First-principles data

magnesium monoxide, complex formed by a vacancy on the Mg sublattice and Sc substituting for Mg, minimum-energy configuration at every charge state by HSEsol (remark: not checked against measurements) -> defect relaxation volume in charge state +1 at EF = E_VBM 4.9 Å³, trace of the relaxation volume tensor for q = +1, EF at the CBM 15.0 Å³
monoclinic zirconium(IV) oxide, complex formed by C substituting for O and C substituting for O, charge +1, spin 1/2, on the O site with 3 Zr at a mean 2.09 Å and the O site with 3 Zr at a mean 2.09 Å, about C1 symmetry, nucleus: O with 4 Zr at 2.13 to 2.34 Å, 2.74 Å from the atom with the most spin by HSE06 -> ¹⁷O isotropic hyperfine coupling constant -5.23 MHz, anisotropic ¹⁷O hyperfine coupling constant b (A∥ = a + 2b) -1.93 MHz, e²qQ/h for ¹⁷O -0.78 MHz, asymmetry parameter of the electric-field-gradient (EFG) tensor 0.47, spin density integrated over the atom's Voronoi cell 0.015 electrons, integrated s spin density inside the atomic PAW sphere 0.001 electrons
amorphous 2:3:1 indium-gallium-zinc oxide, O atom (bonded to 1 In, 1 Ga and 1 Zn; 3.42 Å from the defect) at interstitial H (charge -1; as H on metal; nearest metals Ga at 1.7 Å, Zn at 1.7 Å, Ga at 2.5 Å, In at 3.5 Å and In at 3.6 Å) by r²SCAN (remark: not checked against measurements; a learned potential made the glass; usually not the lowest form at this charge; includes a lasting rearrangement of the glass; without the cell's charged background, about 0.2 eV higher per unit of positive charge; with the core hole its sign may differ) -> initial-state O 1s binding energy relative to the average for oxygen in the defect-free film -0.04 eV, initial-state O 1s core-level binding energy shift relative to the same atom in the defect-free structure 0.20 eV
non-crystalline In-Ga oxide of metal composition In:Ga = 2:1, O atom (bonded to 1 In and 2 Ga; 3.98 Å from the defect) at an O vacancy holding two H (charge +2; as one H on metal and a hydroxyl; the missing O was bonded to 1 In and 2 Ga; nearest metals Ga at 1.8 Å, Ga at 2.0 Å, In at 2.6 Å, In at 3.3 Å and In at 3.3 Å) by LAK on r²SCAN geometries (remark: such values missed their lab check; a learned potential made the glass; includes a lasting rearrangement of the glass) -> C_Q(¹⁷O) 4.14 MHz
non-crystalline In-Zn oxide of metal composition In:Zn = 1:2, O atom (bonded to 2 In and 2 Zn; 3.10 Å from the defect) at interstitial H (charge +1; as a hydroxyl; nearest metals Zn at 2.5 Å, Zn at 2.6 Å, Zn at 2.6 Å, Zn at 2.7 Å and Zn at 2.9 Å) by LAK on r²SCAN geometries (remark: such values missed their lab check; a learned potential made the glass) -> C_Q(¹⁷O) 1.44 MHz
a free-standing (0001) film of 10 cation layers cut from wurtzite (P63mc) ZnO, 2×2 cell, with 2 × (OH⁻ added on the positive face and H⁺ added on the negative face) per 36 Å² cell by r²SCAN+rVV10 (remark: not checked against measurements) -> average bond length in cation layer 7 from the positive polar surface 1.970 angstrom, average bond length in cation layer 8 from the positive polar surface 1.970 angstrom, average bond length in cation layer 9 from the positive polar surface 1.971 angstrom, average bond length in cation layer 10 from the positive polar surface 1.956 angstrom
interstitial-type H defect near the boundary of non-crystalline Al2O3 on non-crystalline SiO2, distance to interface 1 = 1.5 Å, in a-Al2O3, CN(O) = 1 at q = +1, CN(Al) = 2 at q = -1 by r²SCAN (remark: one site in one model; shallow levels aren't counted; its depth differs with its charge) -> energetically favored charge state with the Fermi level at the top of the valence band of amorphous Al2O3 1 e, most stable charge state when EF lies at the CBM of a-Al2O3 -1 e
amorphous In2O3, O atom (bonded to 3 In; 3.83 Å from the defect) at two interstitial H from a split H2 (charge 0; as one H on metal and a hydroxyl; the metals nearest to either H are In at 1.9 Å, In at 2.1 Å, In at 2.6 Å, In at 2.6 Å and In at 3.1 Å) by HSE06 on r²SCAN geometries (remark: such values missed their lab check; a learned potential made the glass; includes a lasting rearrangement of the glass) -> C_Q(¹⁷O) 3.21 MHz
ordered AlSb0.75As0.25 (space group No. 215), W substituting for Al, ordered phase of the alloy by DD-RSH-CAM -> nearest-neighbor W-As distance (charge state 0) 2.51 angstrom, displacement of W from the lattice site in charge state 0 0.30 angstrom, nearest-neighbor W-As distance (charge state -1) 2.53 angstrom, displacement of W from the lattice site in charge state -1 0.25 angstrom
alpha-Al2O3 (space group R-3c), Ta on Al's site, neutral, 2 unpaired electrons by PBEsol (partly with r²SCAN force constants) + T-matrix (remark: not checked against measurements; leaves out scattering by the defect's spin or reorientation; sensitive to a small gap between the defect's levels) -> f_res,min from the phonon scattering phase shifts, sharp or broad resonance 3.4 THz
reaction NiCp(NO)* → Ni(Cp)* + NO* on Ni/Si-terminated NiSi(111) precovered with 7.8 Ni per nm², slab area 1.16 × 10⁻¹⁴ cm² per cell by rev-vdW-DF2 (remark: this method missed its lab check on clean surfaces' barriers) -> activation energy from the adsorbed reactant 0.44 eV, transition-state level on the energy profile, with the gas-phase reactant as zero -2.82 eV
Al(C2H5)3I* dissociating to Al(C2H5)2I* + C2H5* on Al/Cu-terminated η2 CuAl(001) in the b < c < a axis convention by RPBE//rev-vdW-DF2 (remark: this method puts whole depositions too far uphill) -> reaction energy relative to isolated adsorbed species, without coadsorbate interactions -0.62 eV
ordered Hf0.5Zr0.5O2 (space group No. 7), complex formed by W substituting for Hf and Mg substituting for Hf, polar orthorhombic phase, Hf and Zr in alternate (001) planes, charge +1, spin 1/2, about C1 symmetry, nucleus: O with 2 Zr at 2.04 to 2.12 Å and 1 Hf at 2.16 Å, 2.8 Å from the atom with the most spin by DD-PBE0 on HSE06 geometries -> ¹⁷O isotropic hyperfine coupling constant -5.10 MHz, anisotropic ¹⁷O hyperfine coupling constant b (A∥ = a + 2b) -4.64 MHz, e²qQ/h for ¹⁷O 2.10 MHz, spin density integrated over the atom's Voronoi cell 0.024 electrons
oxygen vacancy (V_O) in the vicinity of the GeO2/Ge(001) interface, 5.1 Å into the amorphous GeO2 from interface 2, total charge 0, reaction: Ge-Ge + a free H atom → Ge• + H-Ge, or a bridge of H by HISS (remark: one path at one site in one model; the start is hardly a minimum; not checked against measurements) -> E_initial (ref. neutral site + isolated H atom) 0.02 eV
Ta4N5 (space group No. 87), Ge substituting for N, most stable of the symmetry-inequivalent sites by PBEsol on r²SCAN geometries (remark: not checked against measurements) -> heat of solution of germanium (references: bulk Ge, N2) 5.42 eV
carborundum (space group No. 216), Ta on Si's site at the Si core of the Lomer edge dislocation, Burgers vector 1/2⟨110⟩, line along ⟨110⟩, glide plane (001), core structure: 5/7 ring, one defect per 12.3 Å of line by r²SCAN (remark: the crystal between the cell's cores is strongly sheared) -> nearest-neighbor distance of Ta at the dislocation core, charge state +1 2.03 angstrom, net atomic charge of Ta at the dislocation core from Löwdin population analysis, charge state +1 1.27 e, separation between the most favourable binding site and the centre of the dislocation core in charge state +1 1.8 angstrom, Voronoi excess volume, before segregation, of its most favourable core site at charge +1 14.5 %
reaction MoCp(CO)2(NO)* → Mo(CO)2(NO)* + (Cp)* on Mo(110) precovered with 6.8 O per nm², slab area 1.75 × 10⁻¹⁴ cm² per cell by rev-vdW-DF2 (remark: this method missed its lab check on clean surfaces' barriers; DFT didn't follow the whole path; the saddle is mainly another motion than the bond's breaking; the clean surface's value is doubtful) -> coverage-induced shift of the transition-state energy from its clean-surface value, both relative to the gas phase 1.44 eV
H-saturated Si(100)-2×1 (two H per dimer, one on each Si), band of the C-C stretch of CH3 bonded to C (mixed with the C-C stretch of CH2 bonded to C and Si; one mode per cell) at the reacting site after the step Si-H* + Si(nPr)Cl3 → Si-Si(nPr)Cl2* + HCl, computational cell 1.2 nm² in area by r²SCAN+rVV10 (remark: the product may have lower forms) -> mean bond distance of the stretching bonds 1.524 angstrom, longitudinal interatomic force constant (Cartesian IFC) of the bond 18.2 eV/Å², fraction of the band's vibrational character from the assigned motion 65 %
monoclinic HfO2 (space group P21/c), C on O's site next to S on O's site, charge -1, spin 1/2, on the O site with 4 Hf at a mean 2.20 Å and the O site with 3 Hf at a mean 2.08 Å, about C1 symmetry, nucleus: Hf with 6 O at 2.08 to 2.31 Å and 1 C at 2.17 Å, 2.17 Å from the atom with the most spin by HSE06 (remark: this charge is never the stable one; the isotropic part lacks core polarization) -> ¹⁷⁷Hf HFC principal value Aii (lowest in magnitude) 172 MHz, ¹⁷⁷Hf A-tensor eigenvalue of intermediate magnitude 173 MHz, principal component of A(¹⁷⁷Hf) with the largest absolute value 216 MHz
Si_Ga defect near the interface between amorphous Al2O3 and the amorphous InGa3Zn2O8 beneath it, 4-coordinated site (all O) in amorphous InGa3Zn2O8, 0.3 Å away from interface 1 by TASK (remark: one site in one model; shallow levels aren't counted) -> lowest-formation-energy charge state across the whole amorphous InGa3Zn2O8 band gap 1 e
single Hf adatom on bare Ti-terminated TiN(111) by r²SCAN+rVV10 (remark: this method missed its lab check on metal adatoms; the slab's magnetism may be an artefact) -> adatom adsorption energy, E_ads = E(slab+atom) − E(slab) − E(atom) -5.529 eV
ZrO2 + 6.25 at.% Ho (cation basis), orthorhombic Pbca, antipolar, with 1.56% of O sites empty to balance the dopant charge, zero stress, one Zr30Ho2O63 special quasirandom structure (SQS) by PBEsol (remark: not checked against measurements) -> energy referenced to the polar Pca21 structure -6.7 meV per formula unit
amorphous Si3N4 surface carrying 4.3 × 10¹⁴ NH2/cm² and 4.3 × 10¹⁴ NH/cm², band of the antisymmetric C-H stretch of CH3 bonded to N (the 3rd highest in wavenumber of 3 such; 3 modes per cell) at the reacting site after the step N-H* + Hf(NMe2)4 → N-Hf(NMe2)3* + HNMe2, computational cell 1.2 nm² in area by PBEsol (remark: one small patch, and a learned potential made the glass; the product may have lower forms) -> mean bond distance of the stretching bonds 1.114 angstrom
AlH2(EtCp) adsorbed on Al-terminated NiAl(100) by detailed balance with unit sticking on rev-vdW-DF2 (remark: this method missed its lab check on binding energies; an adsorbate's ring lies on the surface, and has nearly left its metal) -> log10 of the thermal desorption rate constant k_des in s⁻¹ at 200 °C -16.7, log10 of the thermal desorption rate constant k_des in s⁻¹ at 300 °C -10.1, log10 of the thermal desorption rate constant k_des in s⁻¹ at 400 °C -5.6